Simulation summary

Formula; Space group; Functional; Absorption of a small sphere in water (400 to 700 nm) [μm²/μm³]; Absorption of a small sphere in water (700 to 1350 nm) [μm²/μm³]
vanadium molybdenum gallium carbide V3MoGa2C2; P3m1; r2SCAN; 11; 5.7